First-principles data

At the r2SCAN+rVV10 level, a two-dimensional structure of triclinic HMnCl3 in #2 (1 layer) (remark: not the ground state) shows a ΔE_f of -1.2 eV atom⁻¹. At the PET-OMAD-S+D3(BJ) (machine-learned potential) level, Cu2SnBr6 in R-3 (remark: without LO-TO splitting) shows a highest Γ-point phonon frequency of 223 cm^-1. According to r2SCAN+D3(BJ), the (110) surface of RhZnSb in F-43m (12.8 Å film) has a calculated bandgap of 0.0 eV. At the r2SCAN level, monoclinic CoIrSb2P2 in #7 shows a directional harmonic mean hole mass ⟨1/m_h*⟩⁻¹ of 0.408 m0 and an energy relative to the composition-weighted average of IrSbP and CoSbP in their P21/c forms of 20.21 meV atom⁻¹. According to PBEsol, a (110) slab of tetragonal ScTiO in #129 (6.6 Å film) has an electron work function of 3.2 eV. At the r2SCAN+SOC level, a neutral palladium antisite on the selenium site in rhombohedral Pd3Se2 in #155 (45-atom cell) shows a DOS near E_F (about ±0.4 eV) of 0.494 states/eV per atom. According to HSE06, substitutional gold on the titanium site in tetragonal Ti2C in #141 (1 in 16) has a DOS near E_F (about ±0.4 eV) of 0.457 states/eV per atom. At the PBEsol level, monoclinic Zn5S2SeTe2 in #8 shows a shear modulus (VRH average) of 28.57 GPa, a Hill Young's modulus E_H of 74.30 GPa, a Hill-averaged Poisson ratio of 0.300, a longitudinal acoustic velocity (polycrystalline average) of 4.377 km s⁻¹ and a transverse acoustic velocity v_T in polycrystalline form of 2.338 km s⁻¹.